Calculated properties

Si(100)-2×1:H, with a single H on every dimer atom, BCl3 adsorbed, surface cell area 1.18 nm² by transition-state theory on HSE06-D3(BJ)//r2SCAN+rVV10 (remark: not checked against measurements) → log10 of the rate constant of molecular desorption in s⁻¹ (150 °C) 12.4, log10 of the rate constant of molecular desorption in s⁻¹ (250 °C) 13.0
amorphous SiO2 with 4.1 OH per nm², (1,3-cyclohexadiene)(p-cymene)ruthenium adsorbed on a full inhibitor layer of (dimethylamino)trimethylsilane (bound by SiMe3(NMe2) + H* → SiC3H9* + C2H7N; 2.8 per nm²), 1.45 nm² cell by transition-state theory on HSE06-D3(BJ)//r2SCAN+rVV10 (remark: not checked against measurements; one patch of a glass that a learned potential made; the slab has a lower form; with estimated vibrations) → log10 of the rate constant of molecular desorption in s⁻¹ (150 °C) 11.6, log10 of the rate constant of molecular desorption in s⁻¹ (250 °C) 13.0
amorphous Si3N4 with 4.3 NH2 and 4.3 NH per nm², MoCl5 adsorbed on a full inhibitor layer of dichlorodimethylsilane (bound by SiMe2Cl2 + H* → SiC2H6Cl* + HCl; 2.6 per nm²), 1.16 nm² cell by transition-state theory on HSE06-D3(BJ)//r2SCAN+rVV10 (remark: not checked against measurements; its electronic state is in doubt; one patch of a glass that a learned potential made; the slab has a lower form; with estimated vibrations) → log10 of the rate constant of molecular desorption in s⁻¹ (250 °C) 12.3
bare W(110) surface, Mo(CO)6 adsorbed on a full inhibitor layer of butylamine (bound by BuNH2 → C4H10N* + ½ H2; 6.1 per nm²), surface cell area 1.48 nm² by transition-state theory on optB88-vdW//r2SCAN+rVV10 (remark: not checked against measurements; with estimated vibrations) → log10 of the rate constant of molecular desorption in s⁻¹ (150 °C) 12.4
bare TiN(100) surface, bis(tert-butylimido)bis(dimethylamido)molybdenum adsorbed on a full inhibitor layer of aniline (bound by aniline → C6H6N* + ½ H2; 4.5 per nm²), less one molecule per cell,, surface cell area 1.78 nm² by transition-state theory on optB88-vdW//r2SCAN+rVV10 (remark: not checked against measurements; with estimated vibrations) → log10 of the rate constant of molecular desorption in s⁻¹ (150 °C) 8.9, log10 of the rate constant of molecular desorption in s⁻¹ (250 °C) 11.0, log10 of the rate constant of molecular desorption in s⁻¹ (350 °C) 12.4
bare Ru(0001), tetrakis(dimethylamido)hafnium adsorbed on a full inhibitor layer of butanal (bound by butanal → C4H7O* + ½ H2; 3.8 per nm²), 1.57 nm² cell by transition-state theory on rev-vdW-DF2//r2SCAN+rVV10 (remark: not checked against measurements; with estimated vibrations) → log10 of the rate constant of molecular desorption in s⁻¹ (150 °C) 12.8
a-Al₂O₃ (7.2 OH/nm²), dicarbonyl(methylcyclopentadienyl)(nitrosyl)molybdenum adsorbed on a full inhibitor layer of acetylacetone (enol) (bound by Hacac + OH* → C5H7O2* + H2O; 3.6 per nm²), surface cell area 1.11 nm² by transition-state theory on rev-vdW-DF2//r2SCAN+rVV10 (remark: not checked against measurements; one patch of a glass that a learned potential made; the slab has a lower form; with estimated vibrations) → log10 of the rate constant of molecular desorption in s⁻¹ (150 °C) 12.8
a-HfO₂ (6.7 OH/nm²), tetrakis(dimethylamido)hafnium adsorbed on a full inhibitor layer of methanethiol (bound by MeSH + OH* → CH3S* + H2O; 3.3 per nm²), surface cell area 1.19 nm² by transition-state theory on ωB97M-V//r2SCAN+rVV10 (remark: not checked against measurements; one patch of a glass that a learned potential made; with estimated vibrations) → log10 of the rate constant of molecular desorption in s⁻¹ (150 °C) 11.6
bare Cu(111) surface, (cyclopentadienyl)tris(dimethylamido)hafnium adsorbed on a full inhibitor layer of benzenethiol (bound by PhSH → C6H5S* + ½ H2; 5.4 per nm²), surface cell area 1.48 nm² by transition-state theory on r2SCAN+rVV10 (remark: not checked against measurements; with estimated vibrations) → log10 of the rate constant of molecular desorption in s⁻¹ (150 °C) 12.7
bare Mo(110) surface, tricarbonyl(cycloheptatriene)molybdenum adsorbed on a full inhibitor layer of ethanol (bound by EtOH → C2H5O* + ½ H2; 5.9 per nm²), surface cell area 1.54 nm² by transition-state theory on r2SCAN+rVV10 (remark: not checked against measurements; it binds more strongly between the inhibitors; with estimated vibrations) → log10 of the rate constant of molecular desorption in s⁻¹ (150 °C) 12.5